First-principles data

Task: estimate the ωB97X-D3(BJ) result for gaseous Cu(nacnac)(CNMe) (name: (N,N'-dimethyl-2,4-pentanediiminato)(methyl isocyanide)copper).
Answer: Cu Hirshfeld charge 0.34 e, Hirshfeld charge on the N,N'-dimethyl-2,4-pentanediiminato ligand -0.41 e and net Hirshfeld charge of the methyl isocyanide ligand 0.06 e

Task: estimate the r2SCAN+rVV10 result for the reaction SnCl3* + H* → SnCl2* + HCl(g) (elimination from an adsorbed fragment; the group's Cl leaves with the other site's H, and its Sn atom bonds to that site) at two bonded surface atoms (Ge-SnCl3 and Ge-H) on otherwise passivated Si(110):H surface (lateral cell size 1.25 nm²).
Answer: zero-point energy correction to ΔE, products separated -0.05 eV

Q: What does DFT-HSE06 give for Ta(Sb) in BiSbTe3 (P2/m) (atomically ordered alloy)?
A: The shortest Ta–Te separation, defect charge +2 is 2.76 Å, the Δr(Ta) from the lattice site, q = +2 is 0.13 Å, the shortest Ta–Te separation, defect charge +1 is 2.80 Å, the Δr(Ta) from the lattice site, q = +1 is 0.15 Å, the shortest Ta–Te separation, defect charge 0 is 2.81 Å and the Δr(Ta) from the lattice site, q = 0 is 0.12 Å.

Q: What does DFT-HSE06 give for a regular As-As bond near the interface of Al2O3 on As-terminated GaAs(001) (1.5 Å into the GaAs from interface 2, the lower As-terminated (001) face of GaAs against Al2O3, at a site bonded to 1 Al + 1 As + 2 Ga) (remark: one site in one model; one charge is only metastable; a lower state of another sort isn't counted; a charge may be bound only by the small cell; this method missed its lab check)?
A: The ET,vert(-1→0) − EV(GaAs) is 0.90 eV, the reorganization energy in the final charge state, q = -1 → 0 is 0.37 eV and the ΔQ (0/-1) is 3.9 amu^½ Å.

Q: What does r2SCAN on r2SCAN+rVV10 geometries give for a surface Al atom (bonded to 3 N and F; 1.8 Å below the adsorbate-free surface's top heavy atom) beside intact adsorbed AlMe2Cl on AlN(0001) slab with three F adatoms per four first-layer Al atoms (at a coverage of 1.00/nm²) (remark: the slab has an unscreened polarization field; at best metastable, as a reacted form is lower; a bond of the surface opens)?
A: The ground-state Bader charge of Al is 2.43 e and the Bader charge on core-ionised Al, counting the hole's positive charge is 2.69 e.

Q: What does r2SCAN ΔSCF on HSE06 geometries give for a Si atom (bonded to 3 Si at 2.33 to 2.38 Å; 2.1 Å from the defect's centre; 3.0 Å into the Si from the interface) at a Si vacancy (charge -2; 2.9 Å into the Si from the interface) in a stack of SiO2 on Si(110) (remark: atoms' shifts narrowly missed their lab check; one small model of the interface; the frozen core made Si's shifts 12% too large in test molecules)?
A: The ΔEB(Si 2p) referenced to the mean EB inside the Si without the defect is -1.36 eV.

Task: estimate the HSE06-D3(BJ)//r2SCAN+rVV10 result for the etch step (*Si)2SiBr2 + Br2(g) → (*Si)SiBr3 + *SiBr (Br2 breaking the Si-Si back bond; once the site has reacted with 1 Br2) on Si(100)-(2×1):Br with one Br on each dimer atom (A = 1.18 nm² per surface cell) (remark: not checked against measurements; includes the strain of a crowded layer; one ligand starts as a bridge to another atom).
Answer: ΔE_ads before reaction (negative if bound) -0.36 eV

Q: What does DFT-HSE06 give for a missing silicon atom with 4 added H near the interface of amorphous SiO2 on amorphous InGaZnO4 (a-SiO2 side of interface 1, d = 1.8 Å) (remark: one site in one model; this method missed its lab check)?
A: The isotropic hyperfine coupling constant A_iso of the 17O nucleus with the most spin density, charge state +1 is -21.0 MHz.

Q: What does DFT-r2SCAN give for the Ge(La)-H(i) associate in A-La2O3 (defect charge of +2) (remark: such values missed their lab check)?
A: The O 1s binding energy shift relative to defect-free bulk in the initial-state approximation (single atom 3.6 Å from the defect centre) is 0.15 eV and the O 1s binding energy shift relative to defect-free bulk in the initial-state approximation (single atom 3.7 Å from the defect centre) is 0.20 eV.

Q: What does HSE06 + transition-state theory with r2SCAN prefactors give for amorphous gallium zinc oxide (Ga:Zn = 2:1 in atomic ratio) with interstitial hydrogen (model 7 (168 atoms/cell)) (remark: a learned potential made the glass; the activation energy is too high, to judge by measurements)?
A: The common logarithm of the defect's effective diffusion coefficient in cm² s⁻¹, 100 °C, EF = EC, trapping at charge -1 included is -15.6, the common logarithm of the defect's effective diffusion coefficient in cm² s⁻¹, 200 °C, EF = EC, trapping at charge -1 included is -12.9, the common logarithm of the defect's effective diffusion coefficient in cm² s⁻¹, 300 °C, EF = EC, trapping at charge -1 included is -11.1 and the common logarithm of the defect's effective diffusion coefficient in cm² s⁻¹, 400 °C, EF = EC, trapping at charge -1 included is -9.8.

Task: estimate the LAK on r2SCAN geometries result for an O atom (of a hydroxyl; neighbours Zn at 2.08 Å (which has 4 O), In at 2.25 Å (5 O), In at 2.39 Å (6 O); H at 1.002 Å; 1.0 Å from the defect) at interstitial H (charge -1; as a hydroxyl; nearest metals In at 2.6 Å, Zn at 2.6 Å, In at 2.6 Å, In at 2.9 Å and Zn at 2.9 Å) in amorphous In-Zn oxide (In:Zn = 1:1) (remark: such values missed their lab check; a learned potential made the glass; metals trap two of the electrons, and in HSE06 such forms are almost never as stable as charge +1; includes a lasting rearrangement of the glass).
Answer: ¹⁷O quadrupolar coupling constant C_Q -4.45 MHz and η (EFG) 0.59

Q: What does LAK on r2SCAN geometries give for a Ga atom (bonded to 6 O; to 5 O without the defect; 3.22 Å from the defect) at interstitial H (charge -1; as H on metal; nearest metals Ga at 1.5 Å, Ga at 2.5 Å, Ga at 2.8 Å, Ga at 3.2 Å and Ga at 3.4 Å) in amorphous Ga2O3 (remark: such values missed their lab check; a learned potential made the glass; usually not the lowest form at this charge)?
A: The NQCC C_Q for Ga-71 is 6.9 MHz.